Computed values

* reactant-side complex (gas-phase insertion, TaCl₅ + SiH₂ → Ta(SiH₂Cl)Cl₄), singlet: ωB97M-V//ωB97X-D3(BJ) (remark: not checked against measurements) enthalpy relative to the separated reactants at 298 K -109.5 kJ mol⁻¹
* the reaction Al(CH3)2ClF* → Al(CH3)2F* + Cl* on Al-terminated γ-TiAl(110): optB88-vdW//rev-vdW-DF2 (remark: this method puts whole depositions too far uphill) reaction energy relative to isolated adsorbed species, without coadsorbate interactions 0.32 eV
* perovskite CaTiO₃ supercell of 8 formula units with 1 Ca removed and 2 H added interstitially, lowest arrangement found, stress-free, space group P1: r2SCAN+rVV10 (remark: not checked against measurements) calculated bandgap energy 2.9 eV
* interstitial O in non-crystalline In-Zn oxide of metal ratio In:Zn = 2:1, at a site where it rests at charge 0 as a peroxide ion, with O bonded to In at 2.20 Å, In at 2.26 Å, and O bonded to In at 2.18 Å, In at 2.26 Å, In at 2.31 Å: HSE06 hybrid DFT (remark: a learned potential made the glass; not checked against measurements, and a related check on crystals missed; a single hole may be bound too weakly; one site in one model) E_CBM - E(0/-) 0.12 eV, E_CBM - E(-/2-) 0.51 eV, E(0/-) - E_VBM 1.69 eV, E(-/2-) - E_VBM 1.30 eV
* clean Ge(001)-2×1, reaction PH3(g) → PH2* + H* (dissociative adsorption; PH2 goes to the Ge atom and H to the P atom) at the two atoms of one dimer (bare Ge and bare P), 2.56 nm² cell: transition-state theory on rev-vdW-DF2//r2SCAN+rVV10 (remark: r2SCAN+rVV10 missed its lab check on barriers) log₁₀ of the rate of crossing the barrier from the gas, per free site, in s⁻¹, at p = 1 Torr and T = 300 °C 1.6, log₁₀ of the rate of crossing the barrier from the gas, per free site, in s⁻¹, at p = 1 Torr and T = 400 °C 1.7, log₁₀ of the rate of crossing the barrier from the gas, per free site, in s⁻¹, at p = 1 Torr and T = 500 °C 1.8
* gaseous trimethylaluminium dimer (Al2Me6), Al atom (bonded to 4 C; one of 2 alike), isolated molecule: r2SCAN+rVV10 shortest Al–C bond 1.95 angstrom, max. Al-C bond distance 2.13 angstrom
* 2H-molybdenum diselenide, Ta interstitial defect: DD-RSH-CAM (remark: a lower state may be missing; a further charge may be stable; this method missed its lab check) lowest stable charge state q -1 e
* I substituting for one Mo atom at a depth of 4.1 Å in Si-terminated Mo₃Si(110): BEEF-vdW on rescaled rev-vdW-DF2 geometries (remark: the same calculation in rev-vdW-DF2 missed its lab check on pure metals) formation energy of substitutional I on the Mo site relative to HI(g) − 1/2 H₂(g) and Mo(s) 5.30 eV
* a free-standing (101) film of 8 cation layers cut from monoclinic (P21/c) ZrO2, bare: r2SCAN+rVV10 (remark: not checked against measurements; the k-mesh can miss a band edge) IP (average of both sides) 6.33 eV, Eea averaged over the two sides 1.94 eV, calculated bandgap energy (counting any surface states) 4.4 eV
* the gas-phase reaction GeCl3(NHMe) → GeHCl3 + HN=CH2: transition-state theory on ωB97M-V//PBE0-D3(BJ) (remark: not checked against measurements) common logarithm of the unimolecular rate coefficient in the high-pressure limit (s⁻¹), 200 °C -22.8, common logarithm of the unimolecular rate coefficient in the high-pressure limit (s⁻¹), 300 °C -16.6, common logarithm of the unimolecular rate coefficient in the high-pressure limit (s⁻¹), 400 °C -12.2
* an O vacancy near the interface of amorphous Al2O3 on amorphous InGaZnO4, 3.1 Å into the amorphous Al2O3 from interface 2, at a site bonded to 3 Al: HSE06 hybrid DFT (remark: one site in one model) M_tot (spin) for charge state +1 1 μB, R_min(Al-Al) across the vacancy (charge +1) 2.88 angstrom, largest atomic Hirshfeld spin population, on Al, charge state +1 0.35 μB
* 2H-aluminum nitride, v_Al-mediated La_Al diffusion, path: the lowest for long-range travel within one plane, charge -3: r2SCAN meta-GGA (remark: not checked against measurements) lowest principal component of the activation elastic dipole tensor, transition state minus the orientation average of the ground state (positive if the crystal expands) -8.0 eV, middle eigenvalue of ΔP = P_saddle − ⟨P_ground state⟩, with ⟨ ⟩ the average over orientations (positive for lattice expansion) -3.9 eV, maximum eigenvalue of the elastic dipole difference P_saddle − ⟨Pgs⟩, with ⟨ ⟩ the average over orientations (positive = expansive) 17.1 eV